Crystal	Symmetry	System	Functional	Remark	Result	observed
tetragonal ordered BaHf0.25Ti0.75O3	I4mm, tetragonal	-	r2SCAN+rVV10	-	average volume per atom 13.2 Å³ per atom	-
monoclinic La6As5Se	C2/m, monoclinic	-	DFT-PBEsol	-	incompressibility 73 GPa	-
Sr4CaMg4Co3(PO4)8	P1	-	r2SCAN+U	-	incompressibility 88 GPa	-
orthorhombic Sc6SiS4	Cmcm, orthorhombic	-	r2SCAN+rVV10	-	average volume per atom 18.5 Å³ per atom	-
inverse spinel In2MgS4(011)	Imma, orthorhombic	-	DFT-r2SCAN	-	E_surf 0.61 J/m2	-
orthorhombic lithium nickel vanadium oxide (LiNiVO4)	Imma, orthorhombic	-	DFT-HSE06	-	theoretical energy gap 4.23 eV	-
cubic titanium aluminum oxide (Ti6Al2O)	Fm-3m, cubic	-	DFT-r2SCAN	-	average volume per atom 15.0 Å³ per atom	-
cubic Ag3AsS4(100)	P-43m, cubic	-	RPBE	relaxed again to a volume 8% larger than its try's	ΔE_Cl (RPBE) 0.69 eV	-
monoclinic copper palladium telluride (CuPdTe4)	P2/m, monoclinic	(111)-oriented surface	DFT-r2SCAN	-	E_surf 0.28 J/m2	-
MnPt4Zn3	P4/mmm	-	DFT-r2SCAN	-	ΔH_f -0.66 eV/atom	-
PdAs2O6	P-31m	interstitial B	DFT-r2SCAN	-	E_b of one added B atom -0.59 eV; lattice volume expansion due to a single boron interstitial 27.7 Å³; net spin moment change of the simulation cell after inserting one boron atom 2.97 μ_B	-
orthorhombic cesium barium niobium oxide (Cs2BaNb2O7)	Fmm2, orthorhombic	-	r2SCAN, without spin-orbit coupling, over all directions	-	electron band mass 0.95 mₑ	-
monoclinic ordered CdSnAs1.5P0.5(210)	C2, monoclinic	-	r2SCAN+rVV10	-	E_surf 0.75 J/m2	-
cubic yttrium germanide (YGe64)	P-43m, cubic	C_i center	DFT-r2SCAN	-	lattice volume expansion due to a single carbon interstitial 3.3 Å³; net spin moment change of the simulation cell after inserting one carbon atom 0.00 μ_B	-
L21 AlMnCo2(110)	-	sites: 1	RPA, on RPBE's structures	-	H adsorption energy (RPA) -1.06 eV	-
palmierite-type Ba3P2O8	-	-	DFT-r2SCAN	-	incompressibility 80 GPa	-
tetragonal niobium beryllium antimonide (Nb5Be2Sb)	I4/mcm, tetragonal	-	r2SCAN+rVV10	-	magnetization M 0.00 μ_B/atom	-
cubic yttrium rhodium arsenide (Y4Rh7As6)	Im-3m, cubic	(110)-oriented surface	DFT-r2SCAN	-	E_surf 1.47 J/m2	-
tetragonal TcRb2I4Br2	I4/mmm, tetragonal	-	r2SCAN+rVV10	-	ΔH_f -1.05 eV/atom	-
orthorhombic CoMnSi	-	-	DFT-r2SCAN	-	maximum local magnetic moment 3.37 μ_B; spontaneous magnetization 1.28 T; modulus of the electron spin polarization P(E_F) 10 %; magnetic energy difference ΔE = E_other − E_FM (lowest-energy other order) 77 meV per magnetic atom	ordered moment 3 μB (TiNiSi type, for Mn, approximate)
tetragonal ordered Mg0.2Hg0.8Te	I-4, tetragonal	-	r2SCAN+rVV10	-	average surface energy of the equilibrium crystal shape 0.28 J/m2; largest {hkl} Wulff area fraction 52 %; flatness of the equilibrium crystal shape 1; elongation of the crystal's equilibrium form 1.21; sphericity (Wulff construction) 0.91; formation energy at a particle size of 5 nm -0.245 eV/atom	-
cubic titanium tantalum carbide (Ti7TaC8)	Fm-3m, cubic	(100)-oriented surface	DFT-r2SCAN	-	E_ad of O using r²SCAN 0.035 eV	-
Ta63N64Po	Fm-3m	no spin	DFT-r2SCAN	-	average volume per atom 10.8 Å³ per atom	-
sulvanite NbCu3S4	-	neutral v_Cu center, μ_Cu at the Cu-rich limit	DFT-r2SCAN	-	ΔE_f 1.13 eV	-
monoclinic LiSbO2	C2/c, monoclinic	-	DFT-r2SCAN	-	r2SCAN high-frequency relative permittivity 3.93	-
trigonal cadmium indium sulfide (Cd3In2S6)	P3m1, trigonal	-	r2SCAN+rVV10	-	theoretical energy gap 0.94 eV	-
cubic intermetallic ScHfRh2	Fm-3m, cubic	-	DFT-r2SCAN	-	calculated density 10.54 g cm⁻³; ΔE vs. competing phases 22 meV per atom; crystal binding energy relative to isolated atoms 6.31 eV/atom; DOS at the Fermi level 0.78 per eV per atom	-
cubic calcium tantalum oxide (Ca2Ta2O7)	Fd-3m, cubic	-	r2SCAN+rVV10	-	calculated density 6.53 g cm⁻³; ΔE vs. competing phases 16 meV per atom; crystal binding energy relative to isolated atoms 7.09 eV/atom	-
tetragonal copper magnesium indium telluride (Cu7MgIn8Te16)	I-4, tetragonal	-	HSEsol	-	ΔH_f -0.40 eV/atom	-
NiV2O6	C2/m	-	r2SCAN+U	-	theoretical smallest direct gap 2.66 eV	-
CuIn3Sb2Te2	P-4m2	-	r2SCANh	-	magnetization M 0.00 μ_B/atom	-
rhombohedral yttrium indium telluride (YInTe2)	R3m, rhombohedral	-	r2SCAN+rVV10	-	magnetization M 0.00 μ_B/atom	-